With r2SCAN+rVV10, we obtain for BuOH adsorbed on Ru(0001), with a full layer of H in fcc hollows (adsorbed without dissociation, 0.99/nm²) a net Bader charge of the adsorbate of -0.01 e and a work function change upon adsorption of -0.31 eV.